DFT results

According to DFT (PBEsol), N_C (next to 6 Zr) in trigonal Al2TaZr3C2 (space group P3m1) (on 1 of 8 sublattice sites) has a substitution energy of -2.4 eV.
According to PET-OMat-S (machine-learned potential), Al_Sn in trigonal PtSnSe4 (space group P-3m1) (on 1 of 4 sublattice sites) (remark: doubtful: it includes the strain energy of another functional's geometry) has a substitution energy of -0.9 eV.
At the PET-OMat-S (machine-learned potential) level, Mg substituting for In (site 2 of 2) in In3GaP4 (space group Pmm2) (under +1.5% of biaxial strain in the (001) plane, 1 in 12) shows a substitution energy of -0.2 eV.
According to r²SCAN+rVV10, Al_Ga (site 2 of 2) in trigonal Ga2YN3 (space group P3m1) (on 1 of 8 sublattice sites) has a substitution energy of -1.7 eV.
At the DFT (PBE) level, Li substituting for Pd (next to 5 Pd and 5 Ti) in Ti3Pd5 (space group P4/mmm) (1 in 20) shows a substitution energy of 0.6 eV.
At the optB88-vdW level, Ta substituting for W in ZrWMo2Si4 (space group Pmm2) (1 in 4) (remark: doubtful: it includes the strain energy of another functional's geometry) shows a substitution energy of -0.4 eV.
At the MACE-MPA-0+D3(BJ) (machine-learned potential) level, Fe_Mo (site 3 of 3) in orthorhombic ordered W0.25Mo0.75S2 (space group Pmm2) (on 1 of 6 sublattice sites) shows a substitution energy of 2.3 eV.
According to r2SCAN meta-GGA, F_O in α-GaLiO2 (space group R-3m) (on 1 of 14 sublattice sites) has a substitution energy of 2.1 eV.